Calculated properties

| Compound | Symmetry | System | Theory | Result |
|---|---|---|---|---|
| Ca2CuN2 | #139 | neutral Ca(i), 25-atom cell | r2SCAN | maximum host-atom displacement 0.839 angstrom |
| VRu2Si | P42/mmc | - | MACE-MPA-0 (machine-learned potential) | mean atomic volume 13.0 A^3/atom |
| TlAlMo2O8 | #164 | neutral Va(O) (2-fold site), 36-atom cell | GW (G0W0@r2SCAN) | calculated gap between the highest occupied and lowest unoccupied levels 3.634 eV |
| enargite-type Cu3SbS4 | - | - | HSE12s | D(E) averaged from about 0.4 eV below to about 0.4 eV above EF 0.001 states/eV per atom |